According to r2SCAN+rVV10, non-polar orthorhombic (Pbcn) HfO2 with Al on 12.5% of the cation sites and compensating vacancies on 3.12% of the O sites, with the dopants filling adjacent cation planes in turn, normal to the polar phase's b axis (no external stress, supercell composition Hf28Al4O62) (remark: not checked against measurements) has a relative energy with respect to the ferroelectric Pca2_1 phase of 62.2 meV per formula unit.
At the HSE06 on r2SCAN+rVV10 geometries level, charge-compensated In-doped HfO2, space group Pbcn (No. 60), 18.8% cation-site doping, 4.69% of O sites vacant (zero pressure, one Hf26In6O61 SQS) (remark: not checked against measurements) shows a relative energy with respect to the ferroelectric Pca2_1 phase of 43.8 meV per formula unit.
According to HSE06 on r2SCAN+rVV10 geometries, Mn-substituted Pbca Hf0.5Zr0.5O2 (antipolar orthorhombic), Mn/(all cations) = 9.38%, compensating O vacancy site fraction = 4.69% (zero pressure, one Zr15Hf14Mn3O61 SQS) (remark: not checked against measurements) has a relative energy with respect to the ferroelectric Pca2_1 phase of -10.1 meV per formula unit.
According to r2SCAN+rVV10, Sc,F-codoped monoclinic HfO2 (P21/c) with Sc on 6.25% of cation sites and F on 3.12% of anion sites (zero pressure, one Hf30Sc2O62F2 SQS) (remark: not checked against measurements) has a relative energy with respect to the ferroelectric Pca2_1 phase of -43.0 meV per formula unit.
According to LDA, scandium and niobium co-doped HfO2, monoclinic P21/c polymorph, 3.12% and 3.12% of cation sites respectively (zero pressure, one Hf30ScNbO64 SQS) (remark: not checked against measurements) has a relative energy with respect to the ferroelectric Pca2_1 phase of -50.3 meV per formula unit.
At the LDA level, t-phase HfO2 (space group P42/nmc) with 6.25 cation% Sc and 6.25 cation% Ta (zero pressure, one Hf28Sc2Ta2O64 SQS) (remark: the same calculation in r2SCAN+rVV10 missed its lab check) shows a relative energy with respect to the ferroelectric Pca2_1 phase of 67.6 meV per formula unit.
At the PBEsol level, Si-doped t-ZrO2 (P42/nmc) at 6.25% of cation sites, with dopants filling successive neighbouring cation planes perpendicular to the polar-phase b axis (no external stress, supercell composition Zr30Si2O64) (remark: the same calculation in r2SCAN+rVV10 missed its lab check) shows a relative energy with respect to the ferroelectric Pca2_1 phase of -78.4 meV per formula unit.
At the r2SCAN+rVV10 level, monoclinic HfO2, space group P21/c, doped with dysprosium (12.5% of cation sites) and containing 3.12% compensating oxygen vacancies (zero pressure, one Hf28Dy4O62 SQS) (remark: not checked against measurements) shows a relative energy with respect to the ferroelectric Pca2_1 phase of -18.5 meV per formula unit.
At the r2SCAN level, antipolar o-HfO2 (Pbca) with Ti substituted at 6.25% of the cation sites (zero pressure, one Hf30Ti2O64 SQS) (remark: not checked against measurements) shows a relative energy with respect to the ferroelectric Pca2_1 phase of -12.7 meV per formula unit.
According to PBEsol, Lu-substituted Pbca Hf0.5Zr0.5O2 (antipolar orthorhombic), Lu/(all cations) = 6.25%, compensating O vacancy site fraction = 1.56% (zero pressure, one Hf15Zr15Lu2O63 SQS) (remark: not checked against measurements) has a relative energy with respect to the ferroelectric Pca2_1 phase of -10.8 meV per formula unit.
According to LDA, the tetragonal P42/nmc phase of HfO2 with Gd (6.25% of cation sites) and Ce (3.12% of cation sites), charge-balanced by vacancies on 1.56% of the O sublattice (zero pressure, one Hf29Gd2CeO63 SQS) (remark: the same calculation in r2SCAN+rVV10 missed its lab check) has a relative energy with respect to the ferroelectric Pca2_1 phase of 18.7 meV per formula unit.
According to HSE06 on r2SCAN+rVV10 geometries, Bi-substituted Pbca HfO2 (antipolar orthorhombic), Bi/(all cations) = 6.25%, compensating O vacancy site fraction = 1.56% (zero pressure, one Hf30Bi2O63 SQS) (remark: not checked against measurements) has a relative energy with respect to the ferroelectric Pca2_1 phase of -5.7 meV per formula unit.
According to r2SCAN+rVV10, the antipolar Pbca phase of HfO2 with Al and Ta substituted on 6.25% and 6.25% of the cation sites, respectively (zero pressure, one Hf28Al2Ta2O64 SQS) (remark: not checked against measurements) has a relative energy with respect to the ferroelectric Pca2_1 phase of -0.4 meV per formula unit.
According to LDA, indium and tantalum co-doped Hf0.5Zr0.5O2, monoclinic P21/c polymorph, 12.5% and 12.5% of cation sites respectively (zero pressure, one Hf12Zr12In4Ta4O64 SQS) (remark: not checked against measurements) has a relative energy with respect to the ferroelectric Pca2_1 phase of -33.0 meV per formula unit.
According to HSE06 on r2SCAN+rVV10 geometries, antipolar Pbca Hf0.5Zr0.5O2 co-doped with 6.25% La and 3.12% Ge on the cation sublattice and charge-compensated by 1.56% vacancies on the O sublattice (zero pressure, one Zr15Hf14La2GeO63 SQS) (remark: not checked against measurements) has a relative energy with respect to the ferroelectric Pca2_1 phase of 3.7 meV per formula unit.
At the r2SCAN level, antipolar Pbca ZrO2 co-doped with 6.25% Y and 6.25% Ga on the cation sublattice and charge-compensated by 3.12% vacancies on the O sublattice (zero pressure, one Zr28Y2Ga2O62 SQS) (remark: not checked against measurements) shows a relative energy with respect to the ferroelectric Pca2_1 phase of 7.2 meV per formula unit.
At the r2SCAN+rVV10 level, monoclinic HfO2, space group P21/c, doped with barium (3.12% of cation sites) and containing 1.56% compensating oxygen vacancies (zero pressure, one Hf31BaO63 SQS) (remark: not checked against measurements) shows a relative energy with respect to the ferroelectric Pca2_1 phase of -28.9 meV per formula unit.
According to HSE06 on r2SCAN+rVV10 geometries, antipolar Pbca HfO2 doped with 6.25 cat.% Si that successively fills adjacent cation planes perpendicular to the b axis of the polar phase (no external stress, supercell composition Hf30Si2O64) (remark: not checked against measurements) has a relative energy with respect to the ferroelectric Pca2_1 phase of 24.2 meV per formula unit.
At the PBEsol level, the tetragonal P42/nmc phase of Hf0.5Zr0.5O2 with Al (12.5% of cation sites) and Si (6.25% of cation sites), charge-balanced by vacancies on 3.12% of the O sublattice (zero pressure, one Hf13Zr13Al4Si2O62 SQS) (remark: the same calculation in r2SCAN+rVV10 missed its lab check; the polar phase is strongly distorted; the tetragonal cell is distorted, and is tetragonal only on average) shows a relative energy with respect to the ferroelectric Pca2_1 phase of -94.4 meV per formula unit.
At the HSE06 on r2SCAN+rVV10 geometries level, Ce-doped t-ZrO2 (P42/nmc) at 6.25% of cation sites, with dopants filling successive neighbouring cation planes perpendicular to the polar-phase b axis (no external stress, supercell composition Zr30Ce2O64) (remark: the same calculation in r2SCAN+rVV10 missed its lab check) shows a relative energy with respect to the ferroelectric Pca2_1 phase of 23.4 meV per formula unit.
At the r2SCAN+rVV10 level, P21/c ZrO2 co-doped with 12.5% Gd and 6.25% Si on the cation sublattice, charge-compensated by vacancies on 3.12% of O sites (zero pressure, one Zr26Gd4Si2O62 SQS) (remark: not checked against measurements; the polar phase is strongly distorted) shows a relative energy with respect to the ferroelectric Pca2_1 phase of 10.0 meV per formula unit.
According to r2SCAN, t-phase HfO2 (space group P42/nmc) with 3.12 cation% La and 3.12 cation% Nb (zero pressure, one Hf30LaNbO64 SQS) (remark: the same calculation in r2SCAN+rVV10 missed its lab check; the tetragonal cell is distorted, and is tetragonal only on average) has a relative energy with respect to the ferroelectric Pca2_1 phase of 58.7 meV per formula unit.
At the r2SCAN level, antipolar orthorhombic (Pbca) HfO2 with Ti on 18.8% of the cation sites (stress-free, one quasi-random Hf26Ti6O64 cell) (remark: not checked against measurements) shows a relative energy with respect to the ferroelectric Pca2_1 phase of -3.9 meV per formula unit.
According to PBEsol, Sc-substituted Pbca Hf0.5Zr0.5O2 (antipolar orthorhombic), Sc/(all cations) = 12.5%, compensating O vacancy site fraction = 3.12% (zero pressure, one Hf14Zr14Sc4O62 SQS) (remark: not checked against measurements) has a relative energy with respect to the ferroelectric Pca2_1 phase of -3.3 meV per formula unit.
According to PBEsol, tetragonal (P42/nmc) HfO2 with Co on 6.25% of the cation sites and compensating vacancies on 3.12% of the O sites (stress-free, one quasi-random Hf30Co2O62 cell) (remark: the same calculation in r2SCAN+rVV10 missed its lab check; the tetragonal cell is distorted, and is tetragonal only on average) has a relative energy with respect to the ferroelectric Pca2_1 phase of 15.0 meV per formula unit.
According to r2SCAN+rVV10, antipolar o-ZrO2 (Pbca) with Ti substituted at 18.8% of the cation sites (zero pressure, one Zr26Ti6O64 SQS) (remark: not checked against measurements) has a relative energy with respect to the ferroelectric Pca2_1 phase of -2.1 meV per formula unit.
According to r2SCAN+rVV10, tetragonal Hf0.5Zr0.5O2 in P42/nmc with Ca at 3.12% of the cation sites, compensating O vacancies at 1.56% and non-compensating O vacancies at 1.56% of the O sites (zero pressure, one Zr16Hf15CaO62 SQS) (remark: this method missed its lab check) has a relative energy with respect to the ferroelectric Pca2_1 phase of 30.6 meV per formula unit.
At the PBEsol level, Nb,N-codoped monoclinic HfO2 (P21/c) with Nb on 6.25% of cation sites and N on 3.12% of anion sites (zero pressure, one Hf30Nb2O62N2 SQS) (remark: not checked against measurements) shows a relative energy with respect to the ferroelectric Pca2_1 phase of -69.3 meV per formula unit.
According to r2SCAN+rVV10, monoclinic HfO2, space group P21/c, doped with cadmium (9.38% of cation sites) and containing 4.69% compensating oxygen vacancies (zero pressure, one Hf29Cd3O61 SQS) (remark: not checked against measurements) has a relative energy with respect to the ferroelectric Pca2_1 phase of -17.9 meV per formula unit.
At the LDA level, the antipolar Pbca phase of ZrO2 with 3.12% of anion sites occupied by N and 1.56% of O sites left vacant for charge compensation (no external stress, supercell composition Zr32O61N2) (remark: not checked against measurements) shows a relative energy with respect to the ferroelectric Pca2_1 phase of -9.7 meV per formula unit.
According to PBEsol, the nonpolar orthorhombic Pbcn polymorph of HfO2 at cation fractions of 6.25% La and 6.25% Ta (zero pressure, one Hf28La2Ta2O64 SQS) (remark: not checked against measurements) has a relative energy with respect to the ferroelectric Pca2_1 phase of 47.8 meV per formula unit.
At the r2SCAN level, Fe-substituted Pbca ZrO2 (antipolar orthorhombic), Fe/(all cations) = 18.8%, compensating O vacancy site fraction = 4.69% (zero pressure, one Zr26Fe6O61 SQS) (remark: not checked against measurements) shows a relative energy with respect to the ferroelectric Pca2_1 phase of -7.4 meV per formula unit.